First-principles data

With rVV10, we obtain for Pt2S2SeTe (space group P3m1) a volume per atom of 21.7 Å3/atom.
With r2SCAN+D4, we obtain for Ba4SeTe3 (space group Pmmm) a volume per atom of 41.8 Å3/atom.
Calculations on magnesium tellurite molybdate (space group P312) with r2SCAN yield a frequency of the lowest Γ-point optical mode (negative values denote imaginary frequencies) of -205.6 cm⁻¹.
Calculations on Sr3Ti2ZrO9 (space group P-3m1) (+2.4% biaxial (0001) strain at constant perpendicular cell length) with HSE03 yield a calculated lowest direct bandgap of 3.461 eV.
With PBEsol, we obtain for Pb3SnS4 (space group R-3m) a volume per atom of 25.2 Å3/atom.
With r2SCAN, we obtain for Y2SiMoO8 (space group I-4) a frequency of the lowest Γ-point optical mode (negative values denote imaginary frequencies) of 91.43 cm⁻¹.
With HISS, we obtain for Mg5Se2Te3 (space group I-4m2) (remark: without LO-TO splitting) a highest optical phonon frequency at Γ of 309 cm⁻¹.
With HSE06, we obtain for K2ClBr (space group P4/mmm) a mass density of 2.319 g/cm³, an average nearest-neighbor distance of 3.259 Å, a lattice parameter along the a axis of 4.611 Å, a c lattice constant of 6.519 Å and an average K-site bond length (6 nearest neighbors) of 3.260 Å.
With LDA, we obtain for spinel ZnV2O4 (remark: not the ground state) a net magnetization of 0.55 μB per atom.
With optB88-vdW, we obtain for Nb5Mn (space group P4/mmm) a DOS near EF (about ±0.4 eV) of 1.029 states/eV per atom.
Calculations on Pt2CoAl (space group P4/mmm) with optPBE-vdW yield a net magnetization of 0.45 μB per atom.
Calculations on α-gallium(III) nitride (under uniaxial strain of -2.4% in the [1-100] direction) with GFN1-xTB (tight binding) yield an E_strain of 3.456 meV per atom and a uniaxial stress (tension positive) of -3.545 GPa.
Calculations on LaAlTe2 (space group Pm) with GW (G0W0 from r2SCAN) yield a calculated lowest direct bandgap of 0.888 eV.
Calculations on wurtzite InN (space group P63mc) (-2.4% uniaxial strain along [11-20], other dimensions held) with vdW-DF2 yield a frequency of the lowest Γ-point optical mode (negative values denote imaginary frequencies) of 80.85 cm⁻¹.
With BEEF-vdW, we obtain for W2VMo (space group Fm-3m) a DOS near EF (about ±0.2 eV) of 0.473 states/eV per atom and an average Fermi velocity of 6.681 10⁵ m/s.
With BEEF-vdW, we obtain for SrPtGe3 (space group I4mm) (under uniaxial strain of +3.6% in the [001] direction) a volume per atom of 21.8 Å3/atom.
Calculations on MgScIrSn (space group F-43m) with r2SCAN yield a lattice parameter along the a axis of 6.566 Å, a mass density of 8.922 g/cm³ and an average nearest-neighbor distance of 2.843 Å.
With rSCAN, we obtain for Ti5W3 (space group Cmmm) a DOS near EF (about ±0.2 eV) of 1.149 states/eV per atom.
With optPBE-vdW, we obtain for Sc2Si (space group P-3m1) a DOS near EF (about ±0.2 eV) of 1.313 states/eV per atom and an average Fermi velocity of 1.874 10⁵ m/s.
With r2SCAN, we obtain for CsMgZn3As3 (space group Pmm2) (lattice parameters set to CsCdZn3As3 values) a frequency of the lowest Γ-point optical mode (negative values denote imaginary frequencies) of 41.69 cm⁻¹.
With PBEsol+U, we obtain for Fr2MoCuI6 (space group Fm-3m) (at 0.5 GPa) (remark: not the ground state) a volume per atom of 35.3 Å3/atom.
With r2SCAN, we obtain for CuSn (space group P21/m) a heat of formation of 0.09 eV/atom.
Calculations on Cs2Ag2Cd2Te3Se (space group C2) with PBEsol yield a B0 of 24 GPa.
Calculations on MgZr2Sn (space group I4/mmm) with r2SCAN yield an in-plane ρλ product of 12.69 10⁻¹⁶ Ω m² and a ρλ figure of merit for c-axis transport of 38.27 10⁻¹⁶ Ω m².
Calculations on Y2SSeH2 (space group P-3m1) with vdW-DF3-opt2 yield an orientationally averaged effective hole mass (harmonic average) of 0.236 m₀, a VRH shear modulus G of 71.54 GPa, a Young's modulus E in the Hill approximation of 170.1 GPa, a stiffness matrix element C11 of 190.3 GPa and a stiffness matrix element C12 of 48.65 GPa.
With r2SCAN, we obtain for TlInCd2F4Cl2 (space group I4mm) (under an applied pressure of 1 GPa) a lattice parameter along the a axis of 6.237 Å, a c lattice constant of 10.62 Å, a mass density of 5.554 g/cm³ and an average nearest-neighbor distance of 2.397 Å.
Calculations on Au2HgGeS2Te2 (space group C2) with optB88-vdW yield a CBM effective mass of 0.29 m₀.
Calculations on In3Ga3As4P2 (space group P3m1) with r2SCAN yield a heat of formation of -0.39 eV/atom.
Calculations on In4Al2PSb5 (space group P3m1) (+1.5% equibiaxial strain in (0001)) with PBEsol yield a volume per atom of 31.8 Å3/atom.
Calculations on Mg2LaBiO6 (space group R-3) with AM05 yield a frequency of the lowest Γ-point optical mode (negative values denote imaginary frequencies) of 92.19 cm⁻¹.
With PBEsol, we obtain for bcc vanadium metal (starting from the R-3m structure) a DOS near EF (about ±0.2 eV) of 1.745 states/eV per atom, an average Fermi velocity of 4.064 10⁵ m/s, a VRH shear modulus G of 35.12 GPa, a Young's modulus E in the Hill approximation of 99.48 GPa, a stiffness matrix element C11 of 294.9 GPa and a stiffness matrix element C12 of 149.3 GPa. In the lab, V (Im-3m) shows a shear modulus of 48 GPa (bcc), a Young's modulus of 128 GPa (bcc), a C11 of 227.9 GPa (single crystal, 293 K, ultrasonic) and a C12 of 119 GPa (bcc).
Calculations on PbCd5Se6 (space group R3) with PBEsol yield a stiffness matrix element C13 of 36.54 GPa, a stiffness matrix element C33 of 43.60 GPa, a stiffness matrix element C44 of 10.47 GPa, a ν_VRH of 0.401, a polycrystalline P-wave velocity of 3.073 km s⁻¹ and a polycrystalline shear wave velocity of 1.249 km s⁻¹.